{"formula": "HfZrO4", "sg": "Pc", "case": "Al on Hf's site next to a vacancy of O, polar orthorhombic phase, Hf and Zr in alternate (001) planes, charge 0, spin 1/2, on the O site with 2 Hf and 2 Zr at a mean 2.19 Å, about C1 symmetry, nucleus: Zr with 6 O at 2.04 to 2.28 Å, 3.45 Å from the atom with the most spin", "xc": "DD-PBE0 on HSE06 geometries", "remark": "hardly checked against measurements for such a metal; the orbital term is left out, and may be large; the isotropic part lacks core polarization", "Zr-91 spin-dipolar hyperfine constant A_dip (A∥ = A_iso + 2A_dip) [MHz]": -8.27}
{"formula": "monoclinic ZrO2", "sg": "P21/c, No. 14", "case": "interstitial H atom next to C at the O position, charge 0, spin 1/2, on the O site with 3 Zr at a mean 2.09 Å, about C1 symmetry, nucleus: Zr with 6 O at 2.04 to 2.29 Å and 1 C at 2.33 Å, 2.33 Å from the atom with the most spin", "xc": "HSE06 hybrid DFT", "remark": "this charge is never the stable one; the isotropic part lacks core polarization", "Zr-91 spin-dipolar hyperfine constant A_dip (A∥ = A_iso + 2A_dip) [MHz]": -6.53}
{"formula": "tetragonal ZrSiO4", "sg": "I41/amd, No. 141", "case": "N at the O position, charge 0, spin 1/2, about Cs symmetry, nucleus: Zr with 7 O at 2.12 to 2.30 Å and 1 N at 2.19 Å, 2.19 Å from the atom with the most spin", "xc": "DD-PBE0 on HSE06 geometries", "remark": "the isotropic part lacks core polarization", "Zr-91 spin-dipolar hyperfine constant A_dip (A∥ = A_iso + 2A_dip) [MHz]": -1.03}